PBE run on Zn5S4Se in No. 8, Ga at the Zn position (site 5 of 5), site fraction 1/15 (remark: doubtful: the moment doesn't fit the electron count, so bands are partly filled on this k-mesh) finished: net spin moment of the cell = 0.875 μB, largest spin moment on one atom = 0.237 μB
vdW-DF-cx run on Hf2Se3S, nanosheet (remark: doubtful: it includes the strain energy of another functional's geometry) finished: energy of mixing from HfS2 and HfSe2 as such sheets = 1.357 meV/atom
PBEsol run on Ti2VMoN2 in No. 44 finished: density of states within about 0.2 eV of the Fermi level = 0.744 states/eV per atom
vdW-DF-cx run on MgSiN2 in No. 166, Zn at the Mg position, site fraction 1/7 (remark: doubtful: it includes the strain energy of another functional's geometry) finished: substitution energy = 1.9 eV
LDA run on Zr4C3N in R-3m, (11-20) surface, 5.0 Å film finished: work function = 3.8 eV
PBEsol run on MoS2, P substituting for S in a sheet, 12.5% P finished: height between the outermost atoms = 3.131 Å, mean distance from the doped site to its 3 nearest neighbours = 2.412 Å, change in area per atom = 1.243 %
PBEsol run on Ru4Cu3Al3 in C2/m, (100) surface, 21.8 Å film finished: work function = 4.1 eV
LDA run on (11-20)-oriented InGaAlAs3 surface in No. 156, 6.3 Å slab finished: electron affinity = 4.8 eV